Calculated properties

r2SCAN+D3(BJ)-ATM run on tetragonal Rh5AgIn4 intermetallic (P4/mmm, no. 123), (1 0 1) slab, 9.4 Å thin film finished: surface energy = 2.15 J/m2
PBEsol run on Cd3Hg3S5Se (P1), neutral Cd vacancy (site 2 of 3), 36-atom cell, from the pure elements finished: formation energy = 3.18 eV
LDA run on rhombohedral CrCl3, 2D sheet, 2-layer-thick film finished: net magnetic moment = 0.75 μB/atom
HSE06 run on tetragonal Fe5B2Si (I4/mcm, no. 140), Cd at the Si position (Cd_Si), 1 of 4 replaced finished: density of states within about 0.4 eV of the Fermi level = 0.258 states/eV per atom, spin polarisation near the Fermi level = -20.32 %, net spin moment of the cell = 53.39 μB, largest spin moment on one atom = 2.955 μB